First-principles data

Formula; Symmetry; Case; Theory; Remark; Result
NbRu3Ge2; P4/mmm, tetragonal; -; HSE06; -; density of states within about 0.4 eV of the Fermi energy 0.450 states/eV per atom
SrNiSi2; R3m, rhombohedral; neutral H interstitial (H_i), 32 atoms/cell; r2SCAN+SOC; -; density of states within about 0.4 eV of the Fermi energy 0.264 states/eV per atom
Mn3TeO8; C2/m, monoclinic; N substitutional on O (N_O) (site 1 of 3), 12.5% N doping; rVV10; "not the ground state; doubtful: this method may have relaxed the cell to another structure than the given one"; "density of states within about 0.4 eV of the Fermi energy 0.398 states/eV per atom; spin polarisation of the electronic states near the Fermi level -14.59 %; total spin magnetic moment of the cell 7.915 μ_B; maximum local spin moment 2.563 μ_B"
MoPt2Si3; Pmc21, orthorhombic; Cu substitutional on Pt (Cu_Pt) (10-fold site), 1/8 substitution; HSE06; -; density of states within about 0.4 eV of the Fermi energy 0.202 states/eV per atom
Y4SiAsS2; P2/m, monoclinic; In substitutional on Si (In_Si), 1/4 substitution; LDA; -; density of states within about 0.4 eV of the Fermi energy 0.282 states/eV per atom
Ge2Si5C; Cm; -; PBEsol; -; density of states within about 0.4 eV of the Fermi energy 0.101 states/eV per atom
Pt2Sn3; P63/mmc, hexagonal; Ru substitutional on Sn (Ru_Sn) (10-fold site), 16.7% Ru doping; r2SCAN; -; density of states within about 0.4 eV of the Fermi energy 0.574 states/eV per atom
Nb5B2As; Fmmm; -; HSE03; -; density of states within about 0.4 eV of the Fermi energy 0.237 states/eV per atom
V13Pd3; Amm2, orthorhombic; neutral vacancy on the vanadium sublattice (v_V) (site 3 of 7), 32 atoms/cell; HSE06; -; density of states within about 0.4 eV of the Fermi energy 0.793 states/eV per atom
YScInAl; F-43m, cubic; -; PBEsol; -; density of states within about 0.4 eV of the Fermi energy 0.557 states/eV per atom
CsTcCl6; R-3m, rhombohedral; Rb substitutional on Cs (Rb_Cs), 1/4 substitution; optB88-vdW; doubtful: the average over energy may be far from the value at the Fermi level itself, and can even change the other way; density of states within about 0.4 eV of the Fermi energy 0.862 states/eV per atom
Ru2Rh3CoAl6; I4/mmm, tetragonal; neutral vacancy on the Rh sublattice (V_Rh) (14-fold site), 24 atoms/cell; r2SCAN; -; density of states within about 0.4 eV of the Fermi energy 0.235 states/eV per atom
IrCoNiAl3; P3m1, trigonal; -; r2SCAN; -; "density of states within about 0.4 eV of the Fermi energy 0.264 states/eV per atom; spin polarisation of the electronic states near the Fermi level 33.49 %; maximum local spin moment 1.185 μ_B"
MgIn2; I4/mmm, tetragonal; Ag substitutional on Mg (Ag_Mg), 1/9 substitution; PBEsol; -; density of states within about 0.4 eV of the Fermi energy 0.434 states/eV per atom
Ba2CuGe3; Fmmm, orthorhombic; neutral vacancy on the Ba sublattice (V_Ba) (next to 4 Cu and 8 Ge), 24 atoms/cell; HSE06; -; density of states within about 0.4 eV of the Fermi energy 0.336 states/eV per atom
YRuAl11; P-1, triclinic; neutral vacancy on the Al sublattice (V_Al) (next to 12 Al, 1 Ru and 1 Y), 26 atoms/cell; PBEsol; -; density of states within about 0.4 eV of the Fermi energy 0.400 states/eV per atom